DFT results

1. Bi4P3Te in Pm: r2SCAN calculated density 7.70 g/cm3, signed distance to the hull of all other phases (positive above) 146 meV/atom, cohesion energy 2.61 eV per atom, density of states at the Fermi energy 0.34 per eV per atom